formula & space group & method & worst-axis ρ$_{0λ}$ [×10⁻¹⁶ Ω m²] \\
\hline
terbium cobalt silicide (TbCo2Si2) & I4/mmm & r²SCAN & 18.3 \\